Computed values

Crystal	Space group	Method	Energy of formation [eV per atom]
LaAu2Zn3	P6/mmm, hexagonal	r²SCAN	-0.54
ErFe2Ga2C	P4/mmm, tetragonal	r²SCAN	-0.28